B1 Pt1 (P-3m1) was studied in LAK, where its DOS within ~0.2 eV of E_F equals 0.085 states/eV per atom.
Ge1 Ni2 Ru2 Si1 (P4mm) (lattice fixed to that of Pt2Ni2GeSi) was studied in LAK, where its DOS within ~0.2 eV of E_F equals 0.295 states/eV per atom, its degree of spin polarisation around E_F equals -53.73 % and its largest on-site spin moment equals 1.402 Bohr magnetons.